Computed values

crystal & system & functional & remark & Hf 4f7/2 core ionization energy (relative to the vacuum level of the surface with no adsorbate, calibrated using one experimental peak) [eV] \\
\hline
fluorinated monoclinic HfO2(001), with 7.6 bridging F per nm² & surface Hf atom (bonded to 4 O and 2 F, and to O of the adsorbate; 1.0 Å below the adsorbate-free surface's top heavy atom; one of 2 alike) beside reacted Si(OEt)4 (split into C6H15O3Si (on Hf and O) and C2H5O (on Hf)), coverage 0.95 per nm² & r²SCAN ΔSCF on r²SCAN+rVV10 geometries & its lab check passed, but had no case like this; one of several forms of this termination; the surface is metastable, as it has a lower form; its calibration, in a metal, may not carry over; other products may be lower; less sure for a transition metal in a compound & 22.77 \\